Computed values

Compound; Space group; Case; Method; CBM depth below vacuum [eV]
Y2ScInN4(110); Pmm2, #25; d_slab = 8.4 Å; r2SCAN+D3(BJ); 2.88